Formula  Symmetry  System  Theory  Remark  Result
SiH₂N(C(CH₃)(NCH(CH₃)₂))(CH(CH₃)₂) on the Ni/Si-terminated NiSi(111) surface  -  -  r2SCAN+rVV10//rev-vdW-DF2  the same calculation in rev-vdW-DF2 missed its lab check  ΔE_form (ref. CH₄(g), NH₃(g), SiH₄(g), H₂(g)) 4.99 eV
O substituting for one Si atom at a depth of 1.9 Å in Co/Si-terminated CoSi₂(110)  -  O moves off-site on relaxation  RPBE on rescaled rev-vdW-DF2 geometries  the same calculation in rev-vdW-DF2 missed its lab check on pure metals; metastable, as the impurity lies lower away from the site  incorporation energy of O in place of Si (vs. gaseous H₂O less H₂ for O, crystalline Si for the removed atom) 2.56 eV; segregation energy E_seg with respect to the same type of site at a depth of 3.8 Å (negative if this site is favoured) -0.51 eV
cleavage of the Mn(OH)–O bond in gas-phase MnO(OH)  -  -  B2GP-PLYP-D3(BJ)//ωB97X-D3(BJ)  not checked against measurements  D_0 3.88 eV
hcp Ru (101̄3)[12̄10] symmetric tilt grain boundary containing Ti  -  1 solute atom per 0.67 nm²  DFT (r2SCAN)  only its sign was checked against measurements; the host has moments that may be an artifact  ΔW_sep per solute atom (Rice-Wang), solute at the most stable site of either fracture surface, negative for embrittlement -0.14 eV; change in work of separation per unit area (solute at its most stable site on either fracture surface) -0.03 J/m2
C40 NbSi2(0001) with a flat, clean surface  -  1×1 lateral periodicity  LAK + Boltzmann transport  the same calculation in r2SCAN missed its lab check on pure metals  1 − p, with p the Fuchs specularity parameter (0 for specular reflection) 0.128; direction-averaged (ρ − ρ_bulk)·d per surface of a thick film 3.65 μΩ cm nm; thick-film resistivity increase times thickness per surface for current along the lower-resistivity of two perpendicular in-plane axes 3.04 μΩ cm nm; Δρ·d per surface (thick-film limit, current along the higher-resistivity of two orthogonal in-plane axes) 4.26 μΩ cm nm; drift-momentum loss fraction 1 − p on electron scattering, as calculated before relaxation (specular = 0) 0.135; thickness-normalised excess resistivity Δρ·d for one surface of a thick film, 100% diffuse scattering 28.45 μΩ cm nm
OH-terminated amorphous SiO₂ (4.1 OH nm⁻²)  -  MoO2Cl2 adsorbed on a full inhibitor layer of acetic acid (bound by AcOH + OH* → C2H3O2* + H2O; 3.4 per nm²), cell footprint 1.45 nm², gas pressure set to 10 Pa  transition-state theory on r2SCAN+rVV10  not checked against measurements; one patch of a glass that a learned potential made; the slab has a lower form; with estimated vibrations  log10 θ_eq of the intact molecule at 400 °C, neglecting reactions -7.8
hydroxylated α-Al₂O₃(0001) with 15.3 bridging OH/nm²  -  reaction O-H* + B2H6 → O-B2H5* + H2 (first ligand exchange), 1.37 nm² slab cell  transition-state theory on RPBE//r2SCAN+rVV10  r2SCAN+rVV10 missed its lab check on barriers; a lower path may exist; other bonds change too  log10 of the reaction rate per free site in s⁻¹ from the gas at 1 Torr and 100 °C -25.0; log10 of the reaction rate per free site in s⁻¹ from the gas at 1 Torr and 200 °C -19.3; log10 of the reaction rate per free site in s⁻¹ from the gas at 1 Torr and 300 °C -15.6; log10 of the reaction rate per free site in s⁻¹ from the gas at 1 Torr and 400 °C -13.0
a-Si₃N₄ with 4.3 NH₂/nm² and 4.3 NH/nm²  -  reaction N-H* + MoCp2H2 → N-MoH(C5H5)2* + H2 (MoCp2H2 = bis(cyclopentadienyl)dihydridomolybdenum) at a full inhibitor layer of acetylacetone (enol) (bound by Hacac + NH2* → C5H7O2* + NH3; 3.4 per nm²), less one molecule per cell,, lateral cell area: 1.16 nm²  optB88-vdW//r2SCAN+rVV10  not checked against measurements; a spectator ligand has slipped on or left its metal; an unconfirmed saddle; its edge-sharing tetrahedra may be unusually reactive; one patch of a glass that a learned potential made; the slab has a lower form  apparent activation energy relative to the separated reactants 2.27 eV; activation barrier relative to the adsorbed state 3.20 eV; shift of the transition-state energy by the inhibitor, inhibited less uninhibited surface, each at its best site 0.69 eV
CuBaP  #194  r2SCAN-relaxed structure  PBEsol + Boltzmann transport with a constant relaxation time  the same calculation in r2SCAN missed its lab check on Hall coefficients for a constant mean free path; the mean Hall coefficient's sign depends on the scattering that is assumed; so anisotropic that a polycrystal's value can lie far from the mean  weak-field ordinary Hall coefficient at 295 K with the magnetic field along the a axis -24.7 ×10⁻¹⁰ m³/C; low-field ordinary Hall coefficient R_H at 295 K for B ∥ c 42.9 ×10⁻¹⁰ m³/C; orientation-averaged normal Hall coefficient at 295 K (low field, negative for n-type conduction) -2.15 ×10⁻¹⁰ m³/C
reaction Cu(dmap)* → Cu* + dmap* on Cu(111)  -  dmap: 1-dimethylamino-2-propoxide  RPBE//rev-vdW-DF2  this method puts whole depositions too far uphill  surface reaction energy ΔE, each adsorbate in its own cell 0.52 eV
gaseous RhO2  -  name: rhodium dioxide  CCSD(T)//ωB97X-D3(BJ)  not checked against measurements; spin-contaminated  VDE (anion) 3.03 eV
ZnGaInO₄  #10  V_O-V_In pair, Ga and Zn ordered in rows, charge 0, spin 1/2, on the In site with 6 O at a mean 2.19 Å and the O site with 3 In and 1 Zn at a mean 2.12 Å, about Cs symmetry, nucleus: In with 6 O at 2.09 to 2.26 Å, 2.22 Å from the atom with the most spin, mean of 2 alike  hybrid DFT (HSE06)  the isotropic part lacks core polarization  ¹¹⁵In HFC tensor principal value closest to zero -76.9 MHz; principal ¹¹⁵In hyperfine coupling constant of intermediate magnitude -77.9 MHz; principal ¹¹⁵In hyperfine coupling constant of largest magnitude -83.9 MHz
AlCl₃ adsorbed on the clean, buckled-dimer Si(100)-p(2×2) surface  -  adsorbed as the whole molecule, 0.85 per square nanometre  ωB97M-V//r2SCAN+rVV10  the same calculation in r2SCAN+rVV10 missed its lab check  E_ads (vs. ½ Al₂Cl₆) -1.69 eV
baddeleyite-type HfO₂  -  Taᵢ center, spin magnetic moments of 0 and 1 μB in charge states +1 and 0, respectively  DFT (r2SCAN)  the host also self-traps holes; such energies were too low in their lab check  E_em^vert (h⁺ capture, initial q = 0) 3.04 eV
one silver atom on a free-standing, defect-free hexagonal BN monolayer  -  -  RPBE on r2SCAN+rVV10 geometries  the same calculation in r2SCAN+rVV10 missed its lab check  −ΔE_ads at the most stable site, relative to the free atom -0.22 eV; transition-state energy for penetration relative to the free atom 8.67 eV
non-crystalline In₂O₃  -  In atom (bonded to 5 O; 3.79 Å from the defect) at interstitial H (charge -1; as H on metal; nearest metals In at 1.8 Å, In at 1.9 Å, In at 2.8 Å, In at 2.9 Å and In at 3.5 Å)  DFT (r2SCAN)  not checked against measurements; a learned potential made the glass; usually not the lowest form at this charge; without the cell's charged background, about 0.2 eV higher per unit of positive charge; with the core hole its sign may differ  initial-state In 1s core-level shift (CLS) from the mean In binding energy in the defect-free film -0.20 eV; change in the atom's initial-state In 1s binding energy on introducing the defect -0.27 eV
gaseous HfClBr3  -  name: tribromochlorohafnium  ωB97M-V//ωB97X-D3(BJ)  -  energy of the optimised cation relative to the vertically ionised molecule -0.51 eV; energy change on structural relaxation of the anion after vertical electron attachment -0.51 eV
RuO4 adsorbed on bare Cu2O(111)  -  coverage 0.81 per nm², intact  HSE06-D3//r2SCAN+rVV10  not checked against measurements; partly dissociated, with a bond stretched by over 18%; a bond of the surface opens  E_slab+ads − E_slab − E_ads,free -1.75 eV
the aqueous cleavage of the Si-Sb bond of SiH2(OH)-SbH2 (a cluster model of antimony-doped silicon) by HF2⁻  -  3 further explicit waters, etchant at 1 mol/L, associative path  ωB97M-V/SMD//B3LYP-D4  this method missed its lab check; in ωB97M-V/SMD it lies below a neighboring minimum, so is no barrier from that side  Gibbs free energy of TS2 (Si–Sb bond cleavage with H transfer) relative to the separated reactants at 25 °C 26.2 kJ mol⁻¹
amorphous indium-zinc oxide (1:1 In:Zn)  -  O atom (bonded to 3 In and 1 Zn; to 1 In and 3 Zn without the defect; 1.48 Å from the defect) at interstitial H (charge -1; as a hydroxyl; nearest metals Zn at 2.0 Å, In at 2.4 Å, In at 2.7 Å, In at 2.7 Å and In at 3.0 Å)  DFT (r2SCAN)  not checked against measurements; a learned potential made the glass; metals trap two of the electrons, and in HSE06 such forms are almost never as stable as charge +1; without the cell's charged background, about 0.2 eV higher per unit of positive charge; with the core hole its sign may differ  initial-state O 1s core-level shift (CLS) from the mean O binding energy in the defect-free film -0.58 eV; change in the atom's initial-state O 1s binding energy on introducing the defect -1.00 eV
gaseous ReI5  -  name: rhenium pentaiodide  PBE0-D3(BJ)//ωB97X-D3(BJ)  not checked against measurements; a ground state's spin is unsure  adiabatic ionisation energy to the rearranged cation 8.13 eV
native oxide of molybdenum, modeled as amorphous MoO₃ with 4.1 OH per nm²  -  trichloro(cyclopentadienyl)hafnium adsorbed, cell footprint 1.46 nm², gas pressure set to 10 Pa  transition-state theory on optB88-vdW//r2SCAN+rVV10  not checked against measurements; one patch of a glass that a learned potential made  log10 θ_eq of the intact molecule at 250 °C, neglecting reactions -3.6
wurtzite GaN with 16.7% Mg and 8.33% Ta on the cation sublattice  -  relaxed lattice parameters and positions (zero stress), one Ga₃₆Mg₈Ta₄N₄₈ SQS, no configurational averaging  hybrid DFT (HSE06)  this method missed its lab check  computed band gap (counting any defect levels) 3.04 eV
otherwise clean InP(110)  -  reaction C2H5* → H* + C2H4(g) (β-hydride elimination; the group's β H atom goes to a surface P atom that is bonded to its site) at two bonded surface atoms (In-C2H5 and bare P), 1.47 nm² cell  r2SCAN+rVV10  the reference surface relaxed to a lower form  H-P bond length of the newly formed bond in the product 1.42 Å
amorphous InGaZnO_x (In/Ga/Zn molar ratio 2/1/2)  -  O atom (bonded to 2 In and 2 Zn at 1.97 to 2.18 Å), quenched sample no. 4, free of defects  LAK on r2SCAN geometries  such values missed their lab check; a learned potential made the glass  ¹⁷O quadrupole coupling constant (C_Q) -1.70 MHz
isolated Re atom on a suspended pristine 1H-WS₂ monolayer  -  activated state for permeation through the membrane  r2SCAN+rVV10  -  E_def(sheet) 8.14 eV
anatase TiO2 with 2 Ga for Ti and 1 O vacancy in 16 formula units  -  lowest arrangement found, stress-free, space group P2/m, the ideal anatase cell's axes a ≤ b, single domain at 0 K and fixed strain  DFT (LDA)  the same calculation in r2SCAN+rVV10 missed its lab check; its symmetry isn't settled  large-signal ε_r (E ∥ b, ±1 MV/cm) 44.9; induced polarization ΔP along b at E = 1 MV/cm 3.89 μC/cm²; energy storage density at 1 MV/cm along b 1.94 J/cm³
Cr on Hf's site in free-standing monolayer 1T-HfS2  -  -  r2SCAN+rVV10  depends on the cell's size; not checked against measurements  formation energy when neutral (from bcc Cr and hcp Hf) 3.73 eV
perovskite PdLaO₃  -  geometry optimized at the r²SCAN level, axis convention c < a < b  LAK  -  ballistic conductance per unit area across the (111) plane 0.415 ×10¹⁵ S/m²
the reaction CH3CCHCCH3* → CH3CCHCCH2* + H* on Al/Ir-terminated IrAl(110)  -  -  optB88-vdW//rev-vdW-DF2  the same calculation in rev-vdW-DF2 missed its lab check  activation barrier relative to the adsorbed reactant 1.22 eV
the gas-phase dissociative ionization e⁻ + Mo(CO)2(N2) → Mo(CO)2⁺ + N2 + 2 e⁻  -  -  ωB97M-V//ωB97X-D3(BJ)  not checked against measurements  thermochemical threshold E_th(0 K) 7.75 eV
gas-phase oxidative addition WCp2 + CH3OH → WH(CH3O)Cp2  -  -  PBE0-D3(BJ)//ωB97X-D3(BJ)  the same calculation in ωB97M-V missed its lab check on activation energies; strong spin-orbit coupling is left out  activation enthalpy at 298 K relative to the separated reactants on the triplet surface 102.7 kJ mol⁻¹